Computed values

| compound | space group | theory | theoretical difference between the direct and fundamental band gaps (GLLB-SC) [eV] |
|---|---|---|---|
| HgIn2Se4 | I-42m | GLLB-SC | 0.00 |
| YOBr | P4/nmm | GLLB-SC | 0.00 |